First-principles data

O-vacancy defect near the interface of an amorphous HfO₂ film on amorphous InGa₃Zn₂O₈, a-InGa₃Zn₂O₈ side, 1.7 Å from interface 2, local coordination 2 Ga + 1 In + 1 Zn | HISS (remark: one site in one model; one charge is only metastable; the glass itself may hold the carrier; a nearby site is lower; a lower state of another sort isn't counted; not converged with the cell's size; a lower structure may be missing; the same calculation in HSE06 missed its lab check) | thermodynamic charge-state transition energy (+2/+1) measured from the valence band top of amorphous InGa₃Zn₂O₈ 4.21 eV
O-deficient site (V_O) with added H close to the a-Al₂O₃/a-InGa₃Zn₂O₈ interface, 0.3 Å from interface 1 on the amorphous InGa₃Zn₂O₈ side | HISS (remark: one site in one model; one charge is only metastable; the passivant doesn't stay bonded at the defect; includes a wider rearrangement of the stack; its depth differs with its charge; the same calculation in HSE06 missed its lab check) | thermodynamic charge-state transition energy (+3/+2) measured from the valence band top of amorphous InGa₃Zn₂O₈ 5.95 eV